orthorhombic Mn$_{4}$B$_{3}$ (Pnma) by r2SCAN meta-GGA -> Mn-3d N(E$_{F}$) per eV per Mn atom 0.62, B-2p N(E$_{F}$) per eV per B atom 0.12
tetragonal Ba$_{2}$CaPd$_{3}$Sb$_{4}$ (P$\bar{4}$m2) by r²SCAN+rVV10 -> interband contribution to ε$_{2}$ at 0.5 eV 50, interband contribution to ε$_{2}$ at 0.75 eV 32, interband contribution to ε$_{2}$ at 1 eV 20, interband contribution to ε$_{2}$ at 1.25 eV 11, interband contribution to ε$_{2}$ at 1.5 eV 7.3, interband contribution to ε$_{2}$ at 2 eV 6.6
monoclinic PdCu$_{2}$AgAu (C2/m) by r2SCAN meta-GGA -> mean atoms-in-molecules (AIM) basin volume for Pd 15.8 Å³, mean atoms-in-molecules (AIM) basin volume for Cu 11.7 Å³, mean atoms-in-molecules (AIM) basin volume for Ag 15.4 Å³, mean atoms-in-molecules (AIM) basin volume for Au 18.3 Å³
trigonal Ba$_{3}$CaPb$_{2}$O$_{6}$ (P$\bar{3}$m1) by r2SCAN meta-GGA -> hole effective mass m$_{h}$* in the (001) plane 2.8 m_e, hole effective mass along c 11 m_e
Y3In3TiSe8 (R-3m) by r²SCAN+rVV10 -> Y-4d N(E$_{F}$) per eV per Y atom 0.052, In-5s N(E$_{F}$) per eV per In atom 0.019, In-5p N(E$_{F}$) per eV per In atom 0.011, Ti-3d N(E$_{F}$) per eV per Ti atom 0.63, Se-4p N(E$_{F}$) per eV per Se atom 0.019
monoclinic K$_{2}$CrH$_{2}$F$_{8}$ (P2$_{1}$/c) by r²SCAN+U -> bulk modulus B 19 GPa
rhombohedral Ti$_{2}$Rh$_{2}$In$_{3}$ (R$\bar{3}$m) by r2SCAN meta-GGA -> density of states at the Fermi energy 0.49 per eV per atom
monoclinic ZnSb$_{2}$F$_{8}$ (C2/m) by r²SCAN with spin–orbit coupling -> spin-orbit-induced spin splitting in the valence band 0.00 meV, spin-splitting parameter α of the valence band 0.00 eV Å, spin-orbit-induced spin splitting in the conduction band 0.00 meV, conduction-band spin-splitting coefficient α 0.00 eV Å